Calculated properties

LaCuSi (P63/mmc, #194) was studied in r²SCAN, where its D_calc equals 5.93 g cm⁻³, its decomposition energy ΔEd (compound minus competing phases) equals -41 meV atom⁻¹, its atomization energy per atom equals 4.83 eV atom⁻¹ and its D(EF) equals 0.29 per eV per atom.

Within r²SCAN, LaAl2 (P6/mmm) is found to have a D_calc of 4.15 g cm⁻³, an atomization energy per atom of 4.22 eV atom⁻¹ and a D(EF) of 0.525 per eV per atom. In experiments on LaAl2 (Fd-3m), the density is 4.74 g/cm³ (X-ray density).

Li2Ni2O3 (R-3m, #166) was studied in r²SCAN, where its D_calc equals 5.03 g cm⁻³, its decomposition energy ΔEd (compound minus competing phases) equals 29 meV atom⁻¹ and its atomization energy per atom equals 4.50 eV atom⁻¹.

Ba2Si (Cmcm, #63) was studied in GGA-PBE, where its D_calc equals 4.04 g cm⁻³, its atomization energy per atom equals 3.02 eV atom⁻¹ and its D(EF) equals 0.70 per eV per atom.

Within r²SCAN, K2Zr11NbTe8 (Pmma, #51) is found to have a D_calc of 5.77 g cm⁻³, a decomposition energy ΔEd (compound minus competing phases) of 4 meV atom⁻¹, an atomization energy per atom of 4.90 eV atom⁻¹ and a D(EF) of 0.48 per eV per atom.

KLiIr4B4 (P4/mmm, #123) was studied in GGA-PBE, where its D_calc equals 9.50 g cm⁻³, its decomposition energy ΔEd (compound minus competing phases) equals -11 meV atom⁻¹, its atomization energy per atom equals 5.98 eV atom⁻¹ and its D(EF) equals 0.13 per eV per atom.

Within r²SCAN, beta-WC is found to have a D_calc of 15.64 g cm⁻³, an atomization energy per atom of 7.48 eV atom⁻¹ and a D(EF) of 0.498 per eV per atom. Experiment gives WC (P-6m2) a cohesive energy of 376 kcal/mol, or 8.15 eV per atom. Experiment gives WC (hexagonal, P-6m2) a density of 15.77 g/cm³ (X-ray density).

half-Heusler LuPdBi (F-43m, #216) was studied in r²SCAN+rVV10, where its D_calc equals 11.47 g cm⁻³, its decomposition energy ΔEd (compound minus competing phases) equals -137 meV atom⁻¹, its atomization energy per atom equals 4.82 eV atom⁻¹ and its D(EF) equals 0.01 per eV per atom.